First-principles data

When C-doped InAlP₂ (P-4m2, 6.25% of Al sites substituted, 6.8×10²⁰ cm⁻³) (ordered alloy, periodic neutral dopants, undoped r2SCAN lattice parameters, site sym. m, w/o SOC) is calculated with r2SCAN (remark: not checked against measurements; another form is close in energy, and other methods may prefer it), the share of the conduction band edge on C is 2.2 % and the spin splitting of the conduction band edge (minority minus majority) is 0.024 eV.